* La3Cu2BiO8 in P4mm, Co substituting for Cu (site 1 of 2), 1 in 4: DFT (LDA) DOS within ~0.4 eV of E_F 0.411 states/eV per atom, maximum local spin moment 0.000 Bohr magnetons
* CuH6N2Br in C2/c, Te substituting for Br, 25% Te: DFT (LDA) net spin magnetisation per cell 0.972 Bohr magnetons, maximum local spin moment 0.212 Bohr magnetons
* Mg₃La₃PdAu₂ (10-10) surface in P-62m, 6.7 Å film: r2SCAN+SOC electron work function 2.76 eV
* Ca₃MnNiO₆ in R-3c, zinc at the manganese position (Zn_Mn), 1 in 4: DFT (r2SCAN) (remark: not the ground state) cell length a 9.116 angstrom, c-axis lattice parameter 10.49 angstrom, mean dopant–neighbour distance over the 6 closest atoms 2.003 angstrom, per-atom volume change ΔV/V_0 0.276 %
* TaMo₄Si₃ in C2/c, neutral silicon vacancy (V_Si) (next to 8 Mo and 2 Ta), 32-atom cell, from the pure elements: optB88-vdW (remark: doubtful: it includes the strain energy of another functional's geometry) energy of formation 2.53 eV
* HfMo2Ga2, (100) film, about 10 Å thick (on the ordered crystal's own axes), with Sn for the outermost Ga: BEEF-vdW electron work function 4.59 eV
* Zr2C in C2/m, Cl substituting for C, 1 in 12: DFT-PBEsol ΔE_sub 0.60 eV
* Ti₆CuRhPt₄ in I4/mmm: DFT (r2SCAN) density 11.42 g cm⁻³, mean nearest-neighbour (NN) spacing 2.727 angstrom, cell length a 3.970 angstrom, c-axis lattice parameter 22.77 angstrom, avg. distance from Rh to its 12 NNs 2.732 angstrom, avg. distance from Cu to its 12 NNs 2.732 angstrom
* LiCeCu2P2, (11-20) film, about 8 Å thick, with Y for the outermost Ce: DFT-PBEsol mean nearest-neighbour (NN) spacing 2.420 angstrom, thickness excluding van der Waals radii 6.072 angstrom, nearest-neighbor distance between a substituted site and the rest of the film 2.719 angstrom
* ordered Zr₀.₂₅Ti₀.₇₅Sb₀.₅P₀.₅ in P3m1, neutral antisite antimony on the phosphorus sublattice (Sb_P) (next to 6 Ti), 32-atom cell: DFT (r2SCAN) DOS within ~0.4 eV of E_F 0.420 states/eV per atom
* AuAg₂In in P-3m1: DFT-PBEsol DOS within ~0.2 eV of E_F 0.298 states/eV per atom, ⟨v_F⟩ 10.33 10⁵ m/s, Voigt–Reuss–Hill shear modulus 19.87 GPa, VRH-averaged elastic modulus E 56.02 GPa, elastic tensor component C11 118.4 GPa, elastic tensor component C12 94.05 GPa
* Cr in Im-3m, (311) surface, 8.9 Å film: ADP (force field) E_surf 2.34 J/m^2 [lab value: Cr (bcc, Im-3m): mean surface energy 2.2 J/m²]
* MoRuAl₄ in Cmmm: DFT (r2SCAN) DOS within ~0.4 eV of E_F 0.821 states/eV per atom
* Nb3W2Mo in P4mm, neutral Mo-on-Nb antisite (next to 4 Mo and 4 W), 24-atom cell: DFT (r2SCAN) DOS within ~0.4 eV of E_F 0.618 states/eV per atom
* Ru₃Rh₂CoAl₆ (001) surface in Immm, 6.3 Å film: WC electron work function 4.69 eV
* CoPd₂ in I4/mmm: MACE-MPA-0 (machine-learned potential) (remark: without LO-TO splitting) ω_max(Γ) 215 cm-1
* Ti3AsSe3 in P63/m, (0001) surface, 8.8 Å film: r2SCAN+SOC (remark: doubtful: it includes the strain energy of another functional's geometry) E_surf 0.96 J/m^2
* Ti₆TaMoCu₄ in I4/mmm: HSEsol mean atomic volume 14.8 Å3/atom
* Pb2TaRuO6 in R-3, (11-20) surface, 11.3 Å film: DFT-PBEsol electron work function 4.47 eV
* Ba2LaAu in P4mm, (110) surface, 5.5 Å film: hybrid DFT (HSE06) computed electronic band gap 0.00 eV
* Fr2NaTlF6 in Fm-3m: AM05 computed max. energy gap near E_F 3.631 eV, computed energy of the lowest unoccupied state relative to the highest occupied state 3.631 eV
* NbCuTe₂ (001) surface in P2₁/m, 20.6 Å film: MS-B86bl DOS within ~0.2 eV of E_F 0.296 states/eV per atom
* Ir2NiGa in Fm-3m, Co substituting for Ir, 1 in 16: PBEsol+DMFT max. long-lived d moment (PM state) 1.057 Bohr magnetons, largest instantaneous d-electron local moment 1.647 Bohr magnetons
* CsRbAuP in Ama2, neutral antisite cesium on the rubidium sublattice (Cs_Rb), 32-atom cell, from the pure elements: DFT (r2SCAN) energy of formation -0.04 eV